Simulation summary

| compound | symmetry | functional | result |
|---|---|---|---|
| LaY2Al9 | R-3m | r2SCAN | colour CIELAB (L*) 83; colour CIELAB (a*) 2; colour CIELAB (b*) 0.00; colour CIELAB (C*) 2 |
| Ni4PdSe8 | C2/m | r2SCAN | states at the Fermi level per eV per atom of its element (Ni 3d) 0.56; states at the Fermi level per eV per atom of its element (Pd 4d) 0.31; states at the Fermi level per eV per atom of its element (Se 4p) 0.46 |